Relaxed structures from a DFT study of these cases:
- an O vacancy with added N near the interface of amorphous SiO2 on amorphous InGaZnO4
- an O vacancy near the interface of amorphous SiO2 on amorphous InGaZnO4

They can include metastable forms and reference structures, such as a clean host or a free molecule. Learned potentials proposed many of the starting structures, and made any amorphous part.

A periodic cell (Ga20In20NO149Si35Zn20, charge +5), relaxed in HSE06:
245
Lattice="11 0 0 0 11 0 0 0 26.3236" pbc="T T T"
O 9.963 0.594 0.007
O 6.933 4.589 0.035
O 7.802 9.945 0.215
O 6.79 1.877 0.42
O 1.618 7.534 0.404
O 4.763 3.779 0.496
Ga 6.312 0.124 0.598
O 2.377 2.477 0.687
O 2.197 10.346 0.683
Zn 8.914 1.857 0.914
In 5.43 5.827 0.925
O 10.151 9.148 1.042
O 6.449 7.634 1.08
O 9.231 6.252 1.208
In 8.363 8.123 1.614
O 0.655 4.897 1.727
Ga 0.949 8.845 1.721
N 0.299 3.581 1.771
Zn 3.556 3.659 1.947
In 2.112 0.945 2.017
O 5.967 10.816 2.366
Ga 10.307 5.974 2.645
O 4.277 5.477 2.669
Zn 4.583 9.443 2.711
O 2.501 8.601 2.839
O 8.858 1.309 2.871
O 0.322 3.149 2.873
O 0.732 10.627 2.946
O 10.93 7.642 3.053
O 5.941 3.089 3.21
O 2.924 2.515 3.328
Zn 7.631 10.73 3.439
O 3.51 10.97 3.389
O 8.145 8.874 3.515
Zn 3.337 7.006 3.651
In 5.003 1.358 3.91
Ga 5.544 4.726 3.934
Zn 7.744 2.521 4.042
O 6.96 5.858 3.973
Ga 2.091 9.99 4.132
O 4.881 8.274 4.228
In 10.425 0.709 4.316
O 9.913 5.228 4.252
Zn 6.679 7.689 4.641
O 6.813 0.84 4.801
In 9.829 8.223 4.762
Ga 2.458 2.38 5.138
O 2.26 6.342 5.088
O 1.424 0.851 5.231
Zn 0.582 5.305 5.189
O 4.63 4.677 5.533
O 10.583 9.949 5.5
O 9.502 2.04 5.561
In 8.229 5.337 5.614
O 7.147 3.547 5.739
O 4.095 1.803 5.78
O 2.418 9.213 5.75
O 1.674 3.833 5.945
O 8.264 7.481 5.881
Zn 4.497 8.838 6.102
O 10.967 7.025 6.298
Ga 3.056 5.131 6.417
Ga 1.661 7.73 6.63
In 7.69 1.345 6.67
Ga 5.531 3.66 6.833
O 7.936 10.294 6.85
O 5.898 7.717 6.865
In 1.508 10.765 7.121
Zn 10.455 2.508 7.23
Zn 9.789 9.993 7.368
Ga 4.391 0.952 7.518
Ga 7.398 8.661 7.472
O 4.35 10.138 7.487
O 9.003 5.25 7.556
O 2.732 6.56 7.558
O 5.902 1.984 7.668
O 10.736 0.594 7.925
O 3.711 3.963 7.857
Ga 10.003 6.779 7.918
O 2.622 1.246 8.077
O 6.247 4.851 8.14
O 1.225 8.938 8.123
O 8.681 2.504 8.17
O 9.156 8.358 8.392
Ga 2.339 2.981 8.626
O 0.546 3.361 8.689
Ga 7.88 4.075 8.739
Zn 5.781 6.791 8.652
O 0.253 6.182 9.132
O 6.681 8.695 9.26
Zn 9.517 1.082 9.429
In 4.684 9.511 9.537
In 2.287 6.739 9.582
O 4.816 0.578 9.707
Zn 4.961 4.182 9.719
O 4.225 7.557 9.666
O 7.821 0.203 9.758
Ga 10.768 4.551 9.892
Ga 6.436 1.31 10.065
O 6.694 3.153 10.111
Zn 0.97 9.402 10.058
O 8.931 4.649 10.219
O 3.183 2.873 10.294
In 8.354 9.253 10.489
O 3.614 5.404 10.633
O 6.331 6.124 10.597
O 10.358 10.307 10.61
O 2.802 9.946 10.75
In 3.104 0.939 10.98
O 9.704 2.046 11.149
O 1.436 7.835 11.18
Ga 7.961 5.831 11.348
O 0.655 4.781 11.479
Ga 4.796 6.686 11.453
Zn 2.564 4.125 11.622
O 9.078 7.253 11.582
Ga 10.665 0.669 11.894
O 6.362 1.431 11.993
In 8.019 2.856 11.976
O 1.347 1.35 12.07
O 4.784 8.412 12.189
In 0.182 6.783 12.422
O 7.555 9.46 12.443
O 7.541 4.687 12.729
In 2.78 8.837 12.82
O 3.854 0.835 12.936
O 4.571 5.72 13.171
Si 5.395 1.221 13.33
Zn 0.47 3.973 13.34
Zn 8.568 8.061 13.389
O 9.976 10.835 13.392
Zn 7.982 0.087 13.503
O 2.428 4.236 13.536
O 2.195 6.882 13.524
Ga 5.785 9.088 13.645
O 10.464 8.278 13.735
O 10.283 5.456 13.752
O 8.385 1.979 13.894
O 1.403 10.095 13.892
Si 3.131 5.648 14.013
O 6.088 10.912 14.007
In 1.956 1.233 14.078
In 6.002 4.424 14.131
O 10.989 2.382 14.186
O 5.381 2.559 14.166
Si 10.848 9.745 14.26
O 6.94 7.834 14.463
O 4.094 9.122 14.621
Si 9.55 2.406 14.968
Si 9.818 5.371 15.317
O 9.157 3.899 15.47
O 3.523 5.606 15.563
O 6.432 5.464 15.709
O 8.805 6.58 15.667
O 2.454 1.883 15.848
Si 7.195 6.844 15.782
O 10.338 9.914 15.771
O 9.673 1.413 16.213
O 0.168 5.437 16.175
Si 4.048 9.572 16.21
O 5.349 10.473 16.45
O 2.734 10.42 16.609
O 7.894 10.618 16.627
Si 9.479 10.899 16.744
O 4.524 3.647 16.998
Si 3.716 5.036 17.082
O 6.71 7.564 17.125
Si 2.556 0.96 17.16
O 4.175 8.302 17.174
Si 6.514 0.091 17.35
O 6.331 1.703 17.4
O 2.225 4.847 17.694
Si 0.699 5.384 17.695
O 1.224 1.089 18.046
Si 5.016 2.465 17.981
O 4.628 5.99 18.022
Si 5.307 7.449 17.953
O 3.811 1.389 18.088
O 0.656 6.905 18.247
O 10.008 10.71 18.237
O 10.711 4.451 18.576
O 6.437 10.531 18.856
Si 0.01 0.714 19.023
O 10.11 2.008 19.381
O 5.376 3.063 19.445
O 5.727 8.032 19.407
Si 1.157 7.337 19.708
O 2.629 8.015 19.657
Si 10.412 3.508 19.852
Si 5.849 9.556 19.978
O 0.584 0.021 20.348
O 3.149 4.09 20.388
O 0.163 8.401 20.405
O 4.333 9.893 20.451
O 1.256 5.995 20.602
Si 4.702 3.822 20.68
O 0.706 3.437 20.812
O 9.21 4.079 20.798
Si 3.328 8.731 20.933
O 5.353 5.285 20.951
Si 1.794 4.568 21.087
Si 0.651 9.701 21.248
O 6.756 9.72 21.296
O 4.058 7.566 21.809
O 2.152 9.423 21.799
O 4.826 2.964 22.059
Si 5.074 6.362 22.105
Si 8.763 3.876 22.323
O 7.406 3.039 22.388
O 6.508 6.952 22.509
O 10.721 9.915 22.532
O 1.998 4.709 22.683
O 8.959 7.949 22.761
Si 6.7 10.343 22.783
O 6.045 0.812 22.874
Si 6.042 2.405 22.951
O 8.52 5.312 23.111
Si 7.92 6.823 23.218
O 8.25 10.495 23.244
O 9.872 3.141 23.252
Si 9.434 9.411 23.295
O 4.455 5.564 23.419
O 5.909 9.391 23.803
Si 3.014 4.996 23.854
O 5.872 2.882 24.51
Si 10.442 3.329 24.74
O 3.046 3.664 24.776
O 2.338 6.242 24.758
O 0.761 2.443 24.934
O 7.68 6.971 24.853
O 2.905 9.053 24.909
O 9.814 9.265 24.868
O 2.971 0.893 25.012
O 10.696 4.973 24.975
Si 2.306 2.35 25.373
In 6.097 8.386 25.465
Si 2.825 7.585 25.585
In 8.711 5.32 25.701
Si 3.212 10.444 25.724
O 9.263 3.213 25.873
Si 6.085 3.206 26.058
Zn 0.801 5.885 26.133
O 4.327 7.212 26.063
Si 9.496 10.115 26.189
O 4.79 10.31 26.236

A periodic cell (Ga20In20NO149Si35Zn20, charge +4, net moment 1 μB), relaxed in HSE06:
245
Lattice="11 0 0 0 11 0 0 0 26.3236" pbc="T T T"
O 9.882 0.591 0.028
O 6.86 4.601 0.041
O 7.707 9.973 0.177
O 1.579 7.636 0.376
O 6.708 1.923 0.462
Ga 6.263 0.157 0.594
O 2.204 2.511 0.649
O 4.641 3.817 0.597
O 2.181 10.396 0.679
Zn 8.805 1.868 0.867
In 5.365 5.843 0.935
O 6.559 7.551 1.091
O 10.073 9.157 1.055
O 9.393 6.134 1.247
In 8.478 7.944 1.707
Ga 0.935 8.872 1.708
O 1.162 5.072 1.757
Zn 2.974 4.008 1.861
In 2.101 1.002 2.009
N 10.732 3.394 2.114
O 5.926 10.838 2.365
Ga 10.68 5.858 2.559
O 4.248 5.543 2.702
Zn 4.528 9.483 2.706
O 2.534 8.643 2.832
O 8.823 1.246 2.866
O 0.254 2.695 2.869
O 0.726 10.614 2.929
O 10.954 7.659 3.001
O 6.048 3.123 3.225
O 2.936 2.609 3.283
O 3.481 0.037 3.384
Zn 7.585 10.685 3.43
O 8.155 8.839 3.537
Zn 3.335 7.048 3.644
In 5.002 1.434 3.814
Ga 5.522 4.741 3.877
Zn 7.761 2.486 4.04
O 6.967 5.853 3.982
Ga 2.09 10.02 4.122
O 10.029 5.314 4.228
O 4.911 8.317 4.22
In 10.389 0.623 4.302
Zn 6.699 7.682 4.628
In 9.876 8.138 4.73
O 6.773 0.823 4.796
Ga 2.451 2.386 5.069
O 2.304 6.375 5.117
O 1.407 0.856 5.216
Zn 0.625 5.32 5.249
O 9.511 1.991 5.548
O 4.673 4.677 5.525
O 10.599 9.887 5.494
In 8.293 5.314 5.55
O 4.091 1.815 5.718
O 2.441 9.239 5.743
O 7.221 3.525 5.783
O 1.715 3.836 5.945
O 8.302 7.456 5.897
Zn 4.544 8.877 6.063
O 0.018 7.032 6.325
Ga 3.106 5.127 6.412
In 7.684 1.333 6.644
Ga 1.724 7.731 6.623
Ga 5.589 3.672 6.81
O 5.909 7.716 6.854
O 7.947 10.287 6.861
In 1.517 10.76 7.1
Zn 10.462 2.476 7.208
Zn 9.801 9.972 7.338
Ga 4.393 0.97 7.408
Ga 7.429 8.633 7.442
O 9.047 5.226 7.527
O 4.41 10.16 7.462
O 2.774 6.547 7.57
O 5.898 1.985 7.657
O 10.75 0.568 7.92
O 3.743 3.956 7.861
Ga 10.025 6.765 7.909
O 2.65 1.234 8.053
O 6.274 4.856 8.14
O 1.303 8.934 8.136
O 8.694 2.478 8.164
O 9.186 8.346 8.398
Ga 2.358 2.968 8.598
Zn 5.795 6.794 8.638
O 0.561 3.34 8.67
Ga 7.912 4.068 8.703
O 0.271 6.171 9.135
O 6.707 8.682 9.238
Zn 9.529 1.069 9.413
In 4.715 9.518 9.497
In 2.306 6.746 9.573
Zn 4.968 4.169 9.682
O 4.247 7.57 9.674
O 7.838 0.201 9.788
O 4.835 0.557 9.752
Ga 10.791 4.532 9.873
Zn 0.998 9.402 10.049
Ga 6.446 1.307 10.061
O 6.713 3.147 10.096
O 8.95 4.636 10.201
O 3.183 2.864 10.282
In 8.375 9.239 10.463
O 3.636 5.403 10.625
O 6.353 6.13 10.595
O 10.381 10.294 10.603
O 2.815 9.939 10.775
In 3.129 0.933 10.984
O 9.737 2.041 11.135
O 1.449 7.827 11.179
Ga 7.982 5.82 11.328
Ga 4.816 6.683 11.445
O 0.666 4.764 11.472
Zn 2.581 4.124 11.606
O 9.102 7.235 11.579
Ga 10.688 0.656 11.877
In 8.045 2.854 11.943
O 6.377 1.449 12.003
O 1.367 1.338 12.074
O 4.798 8.392 12.208
In 0.193 6.77 12.409
O 7.573 9.445 12.422
O 7.57 4.678 12.717
In 2.79 8.83 12.806
O 3.873 0.855 12.95
O 4.589 5.704 13.171
Si 5.418 1.224 13.34
Zn 0.487 3.958 13.322
Zn 8.582 8.055 13.373
O 9.994 10.829 13.379
Zn 7.997 0.083 13.453
O 2.446 4.225 13.525
O 2.213 6.871 13.519
Ga 5.796 9.081 13.647
O 10.478 8.268 13.729
O 10.308 5.446 13.752
O 8.409 1.97 13.869
O 1.416 10.084 13.903
Si 3.147 5.636 14.009
O 6.111 10.903 13.996
In 1.971 1.224 14.08
In 6.03 4.414 14.113
O 0.009 2.378 14.189
O 5.418 2.546 14.204
Si 10.856 9.737 14.254
O 6.962 7.84 14.469
O 4.107 9.127 14.625
Si 9.562 2.396 14.953
Si 9.829 5.355 15.311
O 9.159 3.887 15.455
O 3.52 5.596 15.565
O 6.433 5.465 15.695
O 8.816 6.563 15.662
Si 7.208 6.838 15.779
O 10.325 9.905 15.759
O 2.454 1.873 15.857
O 9.68 1.406 16.201
O 0.17 5.414 16.182
Si 4.063 9.58 16.211
O 5.349 10.506 16.446
O 2.74 10.411 16.615
O 7.891 10.629 16.642
Si 9.479 10.895 16.739
O 4.515 3.648 17.022
Si 3.714 5.042 17.09
O 6.732 7.55 17.131
Si 2.56 0.95 17.168
O 4.208 8.316 17.179
Si 6.512 0.106 17.363
O 6.332 1.717 17.435
O 2.224 4.864 17.709
Si 0.69 5.38 17.707
Si 5.007 2.47 18.009
O 4.634 5.998 18.02
Si 5.328 7.45 17.96
O 1.233 1.071 18.059
O 3.812 1.381 18.098
O 0.627 6.907 18.241
O 10.018 10.7 18.228
O 10.702 4.446 18.586
O 6.429 10.528 18.86
Si 0.01 0.703 19.028
O 10.114 2 19.366
O 5.746 8.031 19.414
O 5.34 3.063 19.478
O 2.608 8.002 19.649
Si 1.13 7.341 19.704
Si 10.381 3.499 19.86
Si 5.835 9.56 19.987
O 0.561 0.019 20.364
O 3.109 4.086 20.42
O 0.144 8.41 20.402
O 4.305 9.882 20.416
O 1.218 5.996 20.588
Si 4.664 3.817 20.719
O 0.658 3.456 20.844
O 9.131 4.024 20.764
Si 3.313 8.72 20.923
O 5.324 5.278 20.977
Si 1.754 4.583 21.113
Si 0.638 9.697 21.264
O 6.71 9.751 21.316
O 4.052 7.567 21.8
O 2.144 9.416 21.791
O 4.779 2.953 22.09
Si 5.058 6.361 22.133
Si 8.715 3.89 22.312
O 7.342 3.085 22.47
O 6.487 6.946 22.544
O 10.733 9.897 22.564
O 1.957 4.774 22.699
O 8.909 7.995 22.753
Si 6.7 10.368 22.811
O 6.018 0.826 22.934
Si 5.984 2.422 23.02
O 8.542 5.353 23.034
O 9.849 3.172 23.214
Si 7.918 6.832 23.228
O 8.268 10.564 23.185
Si 9.41 9.44 23.302
O 4.424 5.569 23.437
O 5.981 9.379 23.842
Si 2.973 5.031 23.883
O 5.749 2.887 24.571
Si 10.418 3.349 24.706
O 0.706 2.405 24.836
O 2.977 3.685 24.779
O 2.348 6.269 24.811
O 7.715 6.939 24.866
O 2.894 9.097 24.887
O 9.733 9.286 24.88
O 2.949 0.927 25.001
O 10.719 4.963 25.02
Si 2.228 2.36 25.348
In 6.182 8.407 25.533
Si 2.806 7.646 25.608
Si 3.19 10.479 25.716
O 9.213 3.199 25.814
In 8.712 5.294 25.777
Si 5.95 3.248 26.125
O 4.319 7.305 26.119
Si 9.397 10.115 26.212
O 4.761 10.346 26.229
Zn 0.891 5.769 26.267

A periodic cell (Ga20In20NO149Si35Zn20, charge +3, net moment 2 μB), relaxed in HSE06:
245
Lattice="11 0 0 0 11 0 0 0 26.3236" pbc="T T T"
O 10.043 0.53 0.21
O 7.77 10.043 0.221
O 1.547 7.776 0.384
O 6.851 2.021 0.537
Ga 6.397 0.266 0.636
O 4.698 3.818 0.621
O 2.192 2.576 0.68
Zn 9.041 1.953 0.942
In 5.37 5.876 0.882
O 2.985 10.567 0.945
O 6.646 7.522 1.065
O 10.016 9.042 1.129
O 9.376 5.948 1.254
O 1.287 5.241 1.804
Zn 2.932 4.058 1.898
In 8.519 7.746 1.854
Ga 0.747 8.635 1.904
In 2.053 1.064 2.056
N 10.397 3.148 2.244
O 5.813 10.885 2.33
Zn 4.271 9.607 2.547
Ga 10.622 5.509 2.558
O 4.287 5.573 2.687
O 8.705 1.06 2.912
O 0.197 2.458 2.896
O 2.336 8.59 2.937
O 0.694 10.584 2.877
O 10.711 7.454 3.035
O 2.997 2.626 3.312
O 6.06 3.13 3.255
Zn 7.438 10.581 3.471
O 3.4 0.053 3.585
Zn 3.337 7.051 3.628
O 8.05 8.743 3.628
In 4.954 1.449 3.807
Ga 5.522 4.752 3.865
Zn 7.729 2.403 4.002
O 6.978 5.862 4.036
O 4.835 8.392 4.107
In 10.359 0.681 4.219
Ga 1.975 10.036 4.172
O 10.008 5.125 4.287
Zn 6.58 7.658 4.678
O 6.669 0.781 4.828
In 9.802 8.147 4.787
Ga 2.438 2.383 5.079
O 2.296 6.385 5.115
Zn 0.625 5.33 5.236
O 1.366 0.876 5.257
O 4.686 4.738 5.524
O 10.569 9.916 5.459
O 9.457 1.969 5.561
In 8.284 5.236 5.572
O 4.125 1.942 5.779
O 7.169 3.465 5.835
O 2.385 9.246 5.782
O 1.727 3.847 5.947
Zn 4.493 8.98 5.941
O 8.35 7.387 6.067
O 0.01 7.061 6.292
Ga 3.1 5.138 6.387
In 7.649 1.356 6.629
Ga 1.716 7.72 6.631
O 5.872 7.785 6.745
Ga 5.514 3.634 6.802
O 7.907 10.313 6.868
In 1.489 10.748 7.133
Zn 10.425 2.453 7.188
Zn 9.758 10.038 7.308
Ga 4.362 0.976 7.405
Ga 7.391 8.658 7.429
O 4.382 10.171 7.427
O 9.07 5.181 7.542
O 2.754 6.525 7.571
O 5.889 1.945 7.761
Ga 9.916 6.84 7.812
O 3.745 3.955 7.857
O 10.736 0.572 7.966
O 2.62 1.241 8.039
O 6.245 4.873 8.103
O 8.678 2.458 8.214
O 1.33 8.917 8.192
O 9.163 8.429 8.432
Ga 2.334 2.976 8.57
O 0.535 3.364 8.603
Zn 5.735 6.8 8.557
Ga 7.868 4.065 8.689
O 0.213 6.279 9.035
O 6.654 8.696 9.204
Zn 9.553 1.106 9.5
In 4.635 9.514 9.469
In 2.243 6.81 9.552
O 4.22 7.559 9.628
Zn 4.916 4.207 9.666
Ga 10.726 4.642 9.676
O 4.775 0.533 9.76
O 7.838 0.276 9.892
Ga 6.375 1.345 9.913
O 6.667 3.176 10.079
Zn 0.948 9.418 10.09
O 8.922 4.644 10.169
O 3.144 2.859 10.255
In 8.323 9.256 10.452
O 3.545 5.419 10.608
O 6.304 6.107 10.573
O 10.367 10.385 10.646
O 2.774 9.947 10.778
In 3.085 0.937 11.015
O 1.394 7.817 11.207
O 9.771 2.142 11.334
O 0.6 4.766 11.314
Ga 7.942 5.802 11.304
Ga 4.764 6.646 11.42
Zn 2.478 4.117 11.557
O 9.063 7.216 11.563
O 6.234 1.492 11.946
In 7.891 2.772 11.932
Ga 10.709 0.638 12.005
O 1.331 1.479 12.088
O 4.734 8.342 12.19
O 7.541 9.424 12.418
In 0.191 6.701 12.46
Zn 10.814 3.609 12.626
O 7.549 4.638 12.69
In 2.739 8.772 12.84
O 3.796 1.002 12.988
O 4.563 5.612 13.13
Si 5.371 1.244 13.329
Zn 8.568 8.022 13.346
O 9.955 10.774 13.442
Zn 7.971 0.023 13.548
O 2.482 4.027 13.485
O 2.187 6.708 13.482
Ga 5.771 9.043 13.595
O 10.264 5.288 13.657
O 10.443 8.202 13.764
O 1.39 9.999 13.805
O 8.365 1.93 13.895
O 6.043 10.882 13.911
Si 3.125 5.476 13.97
In 2.075 1.902 14.05
O 10.943 2.466 14.122
In 6.026 4.396 14.104
O 5.458 2.515 14.272
Si 10.886 9.676 14.264
O 6.937 7.806 14.432
O 4.113 9.074 14.609
Si 9.537 2.383 14.954
Si 9.841 5.286 15.239
O 9.119 3.856 15.486
O 3.519 5.459 15.522
O 8.821 6.512 15.556
O 6.421 5.445 15.687
Si 7.223 6.804 15.733
O 10.4 9.859 15.794
O 2.346 1.921 15.978
O 0.158 5.41 16.148
O 9.778 1.39 16.18
Si 4.091 9.578 16.175
O 5.383 10.512 16.373
O 7.935 10.661 16.511
O 2.771 10.403 16.58
Si 9.531 10.881 16.711
O 4.524 3.608 17.067
Si 3.721 4.999 17.079
O 6.782 7.52 17.096
Si 2.552 0.905 17.194
O 4.271 8.333 17.164
Si 6.559 0.09 17.286
O 6.356 1.692 17.434
O 2.225 4.857 17.691
Si 0.692 5.391 17.673
Si 5.374 7.431 17.923
Si 5.023 2.417 18.032
O 4.643 5.995 17.965
O 3.836 1.321 18.097
O 1.274 0.928 18.163
O 0.675 6.922 18.209
O 9.967 10.718 18.239
O 10.707 4.483 18.586
O 6.543 10.446 18.753
Si 10.982 0.677 19.073
O 10.157 2.033 19.355
O 5.817 7.987 19.382
O 5.363 2.991 19.507
O 2.693 8.034 19.583
Si 1.229 7.344 19.66
Si 10.393 3.534 19.863
Si 5.952 9.528 19.923
O 4.431 9.888 20.349
O 0.247 8.381 20.411
O 0.417 0.003 20.459
O 3.119 3.932 20.483
O 1.379 5.992 20.517
Si 4.689 3.737 20.759
O 9.125 4.034 20.76
O 0.647 3.52 20.875
Si 3.414 8.746 20.853
O 5.279 5.232 20.97
Si 1.807 4.581 21.133
O 6.852 9.765 21.223
Si 0.707 9.668 21.296
O 4.134 7.59 21.745
O 2.263 9.487 21.703
O 4.873 2.893 22.13
Si 5.106 6.36 22.104
Si 8.777 3.901 22.331
O 6.585 6.866 22.423
O 7.427 3.069 22.555
O 2.011 4.865 22.71
O 10.929 9.742 22.689
Si 6.879 10.331 22.742
O 8.991 7.986 22.78
O 6.15 0.764 22.938
Si 6.073 2.361 23.068
O 8.611 5.355 23.075
O 8.454 10.584 23.067
O 9.978 3.219 23.165
Si 7.958 6.845 23.225
Si 9.523 9.415 23.348
O 4.467 5.644 23.451
O 6.279 9.217 23.714
Si 2.999 5.162 23.917
O 5.783 2.793 24.616
Si 10.519 3.377 24.674
O 0.802 2.421 24.8
O 2.987 3.836 24.849
O 2.4 6.431 24.824
O 7.742 6.944 24.851
O 9.744 9.316 24.945
O 3.074 1.048 25.05
O 10.819 4.978 25.041
O 2.962 9.273 24.99
Si 2.3 2.454 25.388
In 6.322 8.521 25.567
O 9.274 3.171 25.715
In 8.749 5.268 25.704
Si 2.826 7.804 25.676
Si 3.509 10.633 25.736
O 5.141 10.48 25.869
Si 6.013 3.259 26.147
O 4.325 7.454 26.227
O 6.871 4.651 26.272
Zn 0.954 5.829 26.309
Si 9.441 10.101 26.318

A periodic cell (Ga20In20NO149Si35Zn20, charge +3, net moment 2 μB), relaxed in HSE06:
245
Lattice="11 0 0 0 11 0 0 0 26.3236" pbc="T T T"
O 10.042 0.515 0.192
O 7.763 10.036 0.217
O 1.548 7.79 0.384
O 6.839 2.009 0.528
Ga 6.38 0.254 0.628
O 4.703 3.827 0.612
O 2.229 2.59 0.674
Zn 9 1.905 0.927
In 5.363 5.875 0.876
O 2.928 10.585 0.921
O 6.625 7.528 1.061
O 10.017 9.033 1.118
O 9.385 5.973 1.279
O 1.289 5.249 1.8
In 8.498 7.771 1.832
Zn 2.935 4.063 1.902
Ga 0.776 8.681 1.904
In 2.035 1.077 2.057
O 10.457 3.107 2.193
O 5.81 10.872 2.326
Ga 10.664 5.613 2.575
Zn 4.289 9.59 2.57
O 4.288 5.572 2.687
O 8.702 1.08 2.89
N 0.217 2.419 2.857
O 2.406 8.588 2.915
O 0.699 10.514 2.882
O 10.77 7.499 3.06
O 6.068 3.131 3.25
O 3.023 2.639 3.32
Zn 7.445 10.596 3.457
O 3.402 0.062 3.565
Zn 3.353 7.043 3.643
O 8.066 8.764 3.606
In 4.955 1.455 3.804
Ga 5.523 4.75 3.863
Zn 7.733 2.408 4.007
O 6.978 5.859 4.024
O 4.86 8.384 4.147
In 10.372 0.687 4.208
Ga 2.007 10.021 4.165
O 10.02 5.123 4.26
Zn 6.609 7.66 4.688
O 6.676 0.785 4.821
In 9.802 8.173 4.786
Ga 2.443 2.381 5.077
O 2.29 6.378 5.118
O 1.378 0.866 5.247
Zn 0.621 5.316 5.243
O 4.683 4.736 5.523
O 10.549 9.94 5.48
O 9.452 1.965 5.557
In 8.287 5.243 5.554
O 4.129 1.937 5.784
O 7.169 3.47 5.836
O 2.381 9.237 5.781
O 1.724 3.838 5.954
O 8.318 7.402 6.017
Zn 4.502 8.96 5.972
O 10.997 7.058 6.29
Ga 3.098 5.134 6.39
In 7.643 1.358 6.629
Ga 1.707 7.714 6.632
Ga 5.51 3.63 6.8
O 5.869 7.768 6.8
O 7.884 10.317 6.894
In 1.471 10.746 7.121
Zn 10.419 2.451 7.186
Zn 9.739 10.044 7.321
Ga 4.356 0.968 7.412
O 4.378 10.162 7.441
O 9.058 5.194 7.528
Ga 7.379 8.66 7.458
O 2.747 6.523 7.574
O 5.886 1.939 7.766
Ga 9.923 6.835 7.822
O 3.739 3.951 7.858
O 10.726 0.574 7.974
O 2.609 1.235 8.033
O 6.235 4.863 8.108
O 8.674 2.464 8.212
O 1.313 8.916 8.188
O 9.146 8.415 8.422
Ga 2.326 2.969 8.566
O 0.528 3.361 8.603
Zn 5.731 6.79 8.579
Ga 7.863 4.069 8.685
O 0.215 6.272 9.04
O 6.653 8.717 9.24
Zn 9.547 1.116 9.504
In 4.632 9.514 9.487
In 2.243 6.803 9.558
O 4.213 7.559 9.64
Zn 4.908 4.198 9.667
Ga 10.725 4.636 9.682
O 4.764 0.538 9.76
O 7.836 0.292 9.917
Ga 6.365 1.351 9.907
O 6.665 3.179 10.082
Zn 0.944 9.416 10.089
O 8.919 4.653 10.159
O 3.134 2.856 10.254
In 8.318 9.269 10.477
O 3.545 5.413 10.614
O 6.303 6.111 10.575
O 10.359 10.379 10.653
O 2.768 9.947 10.785
In 3.078 0.938 11.021
O 1.389 7.815 11.207
O 9.766 2.146 11.339
O 0.597 4.765 11.319
Ga 7.941 5.801 11.305
Ga 4.761 6.645 11.426
Zn 2.473 4.112 11.56
O 9.058 7.219 11.571
O 6.21 1.502 11.948
In 7.879 2.762 11.934
Ga 10.701 0.638 12.008
O 1.322 1.48 12.091
O 4.732 8.344 12.193
O 7.539 9.426 12.444
In 0.189 6.702 12.464
Zn 10.802 3.609 12.628
O 7.548 4.634 12.688
In 2.737 8.774 12.842
O 3.783 1.002 12.996
O 4.562 5.613 13.134
Si 5.359 1.248 13.334
Zn 8.565 8.014 13.361
O 9.951 10.775 13.449
O 2.48 4.027 13.488
O 2.186 6.708 13.482
Zn 7.966 0.023 13.58
Ga 5.771 9.044 13.597
O 10.258 5.29 13.659
O 10.441 8.202 13.77
O 1.387 10 13.807
O 8.358 1.931 13.902
O 6.033 10.887 13.915
Si 3.123 5.477 13.973
In 2.067 1.905 14.055
O 10.936 2.469 14.126
In 6.026 4.395 14.105
O 5.447 2.518 14.279
Si 10.883 9.677 14.268
O 6.928 7.8 14.438
O 4.109 9.074 14.609
Si 9.532 2.386 14.958
Si 9.836 5.287 15.241
O 9.112 3.858 15.49
O 3.515 5.462 15.525
O 8.817 6.513 15.559
O 6.421 5.438 15.693
Si 7.218 6.8 15.738
O 10.399 9.862 15.798
O 2.332 1.921 15.984
O 0.154 5.407 16.148
O 9.776 1.393 16.184
Si 4.086 9.577 16.176
O 5.378 10.51 16.374
O 7.931 10.665 16.499
O 2.767 10.403 16.581
Si 9.528 10.884 16.712
O 4.518 3.607 17.065
Si 3.716 4.999 17.081
O 6.778 7.516 17.1
Si 2.546 0.904 17.197
O 4.267 8.331 17.163
Si 6.557 0.09 17.282
O 6.351 1.692 17.432
O 2.22 4.857 17.693
Si 0.688 5.392 17.674
Si 5.368 7.43 17.925
Si 5.018 2.417 18.03
O 4.638 5.994 17.968
O 3.832 1.321 18.097
O 1.27 0.919 18.169
O 0.672 6.926 18.203
O 9.955 10.722 18.242
O 10.702 4.487 18.589
O 6.55 10.442 18.747
Si 10.973 0.678 19.076
O 10.153 2.038 19.352
O 5.812 7.989 19.383
O 5.361 2.994 19.504
O 2.69 8.038 19.576
Si 1.226 7.348 19.654
Si 10.392 3.536 19.865
Si 5.949 9.531 19.918
O 4.426 9.896 20.334
O 0.244 8.384 20.405
O 0.401 0.007 20.464
O 3.119 3.938 20.482
O 1.375 5.993 20.508
Si 4.689 3.742 20.756
O 9.131 4.035 20.772
Si 3.412 8.754 20.843
O 0.648 3.518 20.874
O 5.278 5.237 20.966
Si 1.805 4.585 21.128
O 6.844 9.771 21.22
Si 0.702 9.669 21.294
O 4.135 7.601 21.736
O 2.261 9.495 21.693
O 4.873 2.897 22.126
Si 5.104 6.367 22.097
Si 8.778 3.898 22.341
O 6.582 6.868 22.427
O 7.427 3.064 22.546
O 2.003 4.877 22.704
O 10.927 9.732 22.688
Si 6.875 10.334 22.739
O 8.985 7.979 22.772
O 6.147 0.767 22.941
Si 6.072 2.364 23.064
O 8.606 5.351 23.082
O 8.452 10.58 23.06
O 9.967 3.213 23.192
Si 7.955 6.84 23.23
Si 9.517 9.407 23.34
O 4.46 5.658 23.444
O 6.271 9.222 23.71
Si 2.993 5.174 23.909
O 5.789 2.807 24.61
Si 10.517 3.379 24.696
O 0.806 2.432 24.814
O 2.992 3.847 24.836
O 2.388 6.44 24.818
O 7.739 6.944 24.856
O 9.733 9.3 24.936
O 3.078 1.06 25.027
O 10.811 4.986 25.049
O 2.952 9.278 24.975
Si 2.312 2.466 25.383
In 6.298 8.516 25.557
In 8.756 5.279 25.726
Si 2.82 7.813 25.667
Si 3.485 10.642 25.727
O 9.29 3.177 25.76
O 5.116 10.472 25.875
Si 6.017 3.262 26.144
O 4.321 7.452 26.207
O 6.883 4.648 26.285
Zn 0.957 5.84 26.307
Si 9.437 10.086 26.307
